With transition-state theory on optB88-vdW//r2SCAN+rVV10, we obtain for the reaction APTES → SiC9H23NO3(H)* (in which the surface's O-H bond parts, with what it took from the surface in brackets; APTES = (3-aminopropyl)triethoxysilane) on OH-terminated amorphous SiO₂ (4.1 OH nm⁻²) (A = 1.45 nm², P = 10 Pa) (remark: r2SCAN+rVV10 missed its lab check on sticking probabilities; no saddle was found; one patch of a glass that a learned potential made; the slab has a lower form) a log10 of the forward rate per site in s⁻¹, ignoring the reverse reaction (250 °C) of 4.2. Calculations on the reaction MoCl5 → MoCl4* + Cl* at a full inhibitor layer of pyrrole (bound by pyrrole → C4H4N* + ½ H2; 4.6 per nm²), less one molecule per cell, on clean (110) surface of molybdenum (A = 1.54 nm², P = 10 Pa) with transition-state theory on optB88-vdW//r2SCAN+rVV10 (remark: not checked against measurements; the inhibitors move aside, over an unknown barrier; with estimated vibrations) yield a log10 of the forward rate per site in s⁻¹, ignoring the reverse reaction (400 °C) of 4.1. With transition-state theory on optB88-vdW//r2SCAN+rVV10, we obtain for the reaction Ru(tmm)(CO)3 → Ru(tmm)(CO)2* + CO* (Ru(tmm)(CO)3 = tricarbonyl(trimethylenemethane)ruthenium) at a full inhibitor layer of 1-hexyne (bound by BuCCH → C6H9* + ½ H2; 5.6 per nm²), less one molecule per cell, on clean (100)-oriented TiN surface (A = 1.78 nm², P = 10 Pa) (remark: not checked against measurements; a higher saddle may lie on the way; no saddle was found; the products lie above the transition state; with estimated vibrations) a log10 of the forward rate per site in s⁻¹, ignoring the reverse reaction (250 °C) of 1.2.